{"formula": "bare m-HfO2(001) surface", "case": "surface O atom (bonded to 2 Hf, and to Ta of the adsorbate; 0.3 Å below the adsorbate-free surface's top heavy atom) beside intact adsorbed TaCl5, 0.95 nm⁻² coverage", "xc": "r2SCAN on r2SCAN+rVV10 geometries", "remark": "the surface is metastable, as it has a lower form; at best metastable, as a reacted form is lower", "Bader charge of O (ground state) [e]": -1.21, "Bader charge of O (with the core hole, counting its charge) [e]": -0.77}